Calculated properties

Crystal & Space group & Case & Theory & Computed E$_g$^dir [eV] & experimental value \\
\hline
LuAlO3 & R3c & - & PBE+D3(BJ) & 5.025 & - \\
TiZrBa$_2$O$_6$ & P4/mmm, No. 123 & - & GGA-PBEsol & 2.379 & - \\
zinc aluminate spinel & - & -1.2% equibiaxial strain in (001) & HSE06@PBE & 6.090 & - \\
ScGaAlN3 & Imm2 & +2% biaxial strain in the (001) plane & HSE06 & 3.209 & - \\
TaSbO$_5$ & Cmmm, No. 65 & P = 5 GPa & HSE06@PBE & 2.312 & - \\
zirconium disulphide & - & sheet & GGA-PBE & 1.677 & - \\
NaLiTa2O6 & R3 & - & HSE06@PBE & 5.235 & - \\
Ga$_3$ScO$_6$ & Cm, No. 8 & - & revPBE & 2.729 & - \\
AlScN$_2$ & P4/mmm, No. 123 & +2.4% equibiaxial strain in (100) & GW (G0W0 from LDA) & 1.663 & - \\
CdZnTe2 & P-4m2 & -1.5% uniaxial strain along [100] & HSE06@PBE & 1.643 & - \\
gallium monosulfide & - & sheet, ε$_{yy}$ = +1%, other strain components zero, y in-plane and ⊥ shortest lattice vector & r²SCAN & 2.785 & - \\
HgGaSeTe & C2 & - & HSE06@PBE & 1.701 & - \\
AgK$_2$SbBr$_6$ & Fm$\bar{3}$m, No. 225 & P = 2 GPa & HSE06@PBE & 2.688 & - \\
Mg2Sb3AsO12 & Cmm2 & - & HSE06@PBE & 2.979 & - \\
anatase hafnium(IV) oxide & I4$_1$/amd, No. 141 & - & HSE06 & 6.392 & HfO2 (phase not stated): smallest direct gap = 5.9 eV \\
Hf$_3$PbSr$_2$O$_9$ & P4/mmm, No. 123 & - & HSE06@PBE & 4.559 & - \\